1. AlAsO4 (#65): r2SCAN elastic stiffness constant C11 666 GPa, elastic stiffness constant C12 16.6 GPa, elastic stiffness constant C13 150 GPa, elastic stiffness constant C22 365 GPa, elastic stiffness constant C23 147 GPa, elastic stiffness constant C33 569 GPa
2. Ca5Au2Cd (#140): r2SCAN zz component of the Cd electric-field-gradient tensor in its principal axis system -0.90 ×10²¹ V/m², η of the EFG at Cd 0.00
3. CaLaFe2O6 (#31): r2SCAN+U Ca 3d contribution to N(EF) in states per eV per Ca atom 0.005, La 5d contribution to N(EF) in states per eV per La atom 0.007, La 4f contribution to N(EF) in states per eV per La atom 0.005, Fe 3d contribution to N(EF) in states per eV per Fe atom 0.14, O 2p contribution to N(EF) in states per eV per O atom 0.15
4. Sc2TiPd5 (Pbam): r2SCAN volume-specific absorption cross-section σ_abs/V of a small sphere in H₂O (400–700 nm) 15 μm²/μm³, volume-specific absorption cross-section σ_abs/V of a small sphere in H₂O (700–1350 nm) 6.8 μm²/μm³